Computed values

Q: What does r2SCAN+rVV10 give for the band of the antisymmetric Ge-H stretch of GeH3 bonded to Si (2 modes per cell) at the reacting site after the step GeH4(g) → GeH3* + H* (at an adatom and the nearest rest atom (bare Si and bare Si)) on clean Si(111)-2×2 with adatoms (1.5 nm² cell) (remark: not checked against measurements; the product may have lower forms)?
A: The out-of-plane IR intensity per cell is 2.8 km/mol.

Task: estimate the GGA-PBEsol result for the band of the rock of CH3 bonded to N (mixed with the antisymmetric deformation of CH3 bonded to N; the highest in wavenumber of 3 such; 3 modes per cell) at the reacting site after the step Zn-O-H* + Hf(NMe2)4 → Zn-O-Hf(NMe2)3* + HNMe2 (earlier: ZnMe2 binds at O-H and loses Me as CH4, then H2O replaces the grafted group's Me with OH, releasing CH4) on (101) surface of α-cristobalite SiO2 with 4.9 Q³ silanols/nm² (slab model with a cell area of 1.6 nm²) (remark: not checked against measurements; the product may have lower forms; rough, from few k-points).
Answer: integrated IR absorption intensity per cell, summed over both in-plane polarisations 85 km/mol